Computed values

tetragonal Br2 F4 Ti1 Tl2 [I4/mmm] by r²SCAN shifted to the HSE06 gap -> ordinary index no at 589 nm (E ⊥ c) 2.01, real part of the refractive index for E ∥ c at 589 nm 2.02
triclinic C₁₀H₁₂N₂O₃S [P1̄] by r²SCAN+rVV10 shifted to the HSE06 gap -> index of refraction at 589 nm along a principal axis tilted 34° from b 1.55, refractive index (589 nm, 29° from c) 1.90, real part of the refractive index at 589 nm with the electric field 40° off the a axis 2.50
monoclinic Ag2 F6 Zr1 [P2₁/c] by r²SCAN shifted to the HSE06 gap -> refractive index for 589 nm light polarised parallel to the b-axis 1.55, refractive index (589 nm, 4° from c) 1.55, refractive index nearly perpendicular to (100) at a wavelength of 589 nm 1.56
Dy4O4Se3 [Amm2] by r²SCAN shifted to the HSE06 gap -> n (E ∥ a, λ = 589 nm) 4.96, refractive index for 589 nm light polarised parallel to the b-axis 2.41, real part of the refractive index for E ∥ c at 589 nm 2.28
monoclinic Ce1 K3 La2 Se6 [C2/m] by r²SCAN+rVV10 shifted to the HSE06 gap -> RI (λ = 589 nm, ⊥ ab plane) 2.04, n (E ∥ a, λ = 589 nm) 2.16, refractive index for 589 nm light polarised parallel to the b-axis 2.16
Pb2CeCrO6 [P21/c] by r²SCAN+U shifted to the HSE06 gap -> index of refraction at 589 nm almost perpendicular to the ab-plane 2.40, real part of the refractive index at 589 nm with the electric field 3° off the a axis 2.79, refractive index for 589 nm light polarised parallel to the b-axis 2.83
monoclinic Ag1 Br4 K1 Mg1 [P2₁/m] by r²SCAN+rVV10 shifted to the HSE06 gap -> refractive index for 589 nm light polarised parallel to the b-axis 1.81, refractive index (589 nm, 42° from c) 1.82, real part of the refractive index at 589 nm with the electric field 28° off the a axis 1.86
NaNpO2(AsO4) [P-1] by r²SCAN shifted to the HSE06 gap -> refractive index (589 nm, 27° from c) 1.71, index of refraction at 589 nm along a principal axis tilted 33° from b 1.75, index of refraction at 589 nm along a principal axis tilted 58° from b 1.78
orthorhombic As1 In3 S1 Se2 [Pmn2₁] by r²SCAN+rVV10 shifted to the HSE06 gap -> n (E ∥ a, λ = 589 nm) 2.82, refractive index for 589 nm light polarised parallel to the b-axis 3.07, real part of the refractive index for E ∥ c at 589 nm 3.09
monoclinic F8 Hg2 Mg1 Pb1 [P2/m] by r²SCAN shifted to the HSE06 gap -> real part of the refractive index at 589 nm with the electric field 30° off the a axis 1.71, refractive index for 589 nm light polarised parallel to the b-axis 1.75, refractive index (589 nm, 29° from c) 1.76
Fr2OsO3 [P63/mmc] by r²SCAN+rVV10 shifted to the HSE06 gap -> ordinary index no at 589 nm (E ⊥ c) 1.87, real part of the refractive index for E ∥ c at 589 nm 1.82
monoclinic B3 Ho1 Li6 O9 [P2₁/c] by r²SCAN shifted to the HSE06 gap -> refractive index (589 nm, 24° from c) 1.59, refractive index for 589 nm light polarised parallel to the b-axis 1.65, real part of the refractive index at 589 nm with the electric field 39° off the a axis 1.65
C20H12F4N2 [P21/c] by r²SCAN+rVV10 shifted to the HSE06 gap -> refractive index for 589 nm light polarised parallel to the b-axis 1.71, refractive index (589 nm, 26° from c) 1.90, real part of the refractive index at 589 nm with the electric field 20° off the a axis 2.65
β-thulium pyrosilicate by r²SCAN shifted to the HSE06 gap -> refractive index (589 nm, 3° from c) 1.69, refractive index for 589 nm light polarised parallel to the b-axis 1.73, refractive index nearly perpendicular to (100) at a wavelength of 589 nm 1.74
triclinic Fe3 O6 Ti1 [P1] by r²SCAN+U shifted to the HSE06 gap -> index of refraction at 589 nm along a principal axis tilted 34° from b 2.00, refractive index (589 nm, 45° from c) 2.45, real part of the refractive index at 589 nm with the electric field 21° off the a axis 2.51
Lu2NiMnO6 [P21/c] by r²SCAN+U shifted to the HSE06 gap -> refractive index (589 nm, 16° from c) 2.40, real part of the refractive index at 589 nm with the electric field 18° off the a axis 2.42, refractive index for 589 nm light polarised parallel to the b-axis 2.46